Computed values

* Pb4Cd2Se5Te (space group P-3m1), (10-10) surface, 7.4 Å film: r²SCAN electron affinity 3.90 eV
* BaAl2Ti2O8 (space group P-3), (10-11) surface, 8.2 Å film: HSE electron affinity 1.88 eV
* Cs5F4Cl (space group C2/m), (100) surface, 12.5 Å film: GGA-PBEsol electron affinity 0.67 eV
* Cs$_{4}$RuO$_{4}$ (space group No. 12), (0 1 0)-oriented surface, 13.2 Å slab: HISS electron affinity 2.01 eV
* CsBeF$_{3}$ (space group No. 19), (1 0 0)-oriented surface, 4.8 Å slab: GGA-PBEsol electron affinity 0.80 eV
* AcZnPO (space group No. 129), (1 0 0)-oriented surface, 10.2 Å slab: r2SCAN+D3(BJ) electron affinity 2.60 eV
* MgI$_{2}$ (space group No. 156), freestanding sheet, layer count 4: HSEsol electron affinity 2.64 eV
* Fr2Na3Br5 (space group C2/m), (010) surface, 9.3 Å film: HSE electron affinity 1.86 eV
* AgHg$_{2}$AlSe$_{4}$ (space group No. 121), (1 0 0)-oriented surface, 15.0 Å slab: GGA-PBEsol electron affinity 5.14 eV
* NaICl2 (space group P63/mmc), (11-20) surface, 10.9 Å film: r2SCAN+rVV10 electron affinity 4.17 eV
* Mg3ZnO4 (space group Cm), (010) surface, 6.6 Å film: HSE electron affinity 2.45 eV
* Cu$_{2}$CoBr$_{4}$ (space group No. 121), (1 0 1)-oriented surface, 9.9 Å slab: GGA-PBEsol electron affinity 4.92 eV
* LuTeH (space group No. 187), (11-20)-oriented surface, 7.7 Å slab: SCAN+rVV10 electron affinity 3.47 eV
* GaAlSe$_{3}$ (space group No. 12), freestanding sheet, layer count 2: HSEsol electron affinity 4.27 eV
* Sr$_{4}$CaO$_{5}$ (space group No. 87), (0 0 1)-oriented surface, 10.1 Å slab: HSE electron affinity 0.84 eV
* Ga$_{4}$AlP$_{4}$Sb (space group No. 8), (0 1 0)-oriented surface, 5.9 Å slab: r²SCAN electron affinity 4.94 eV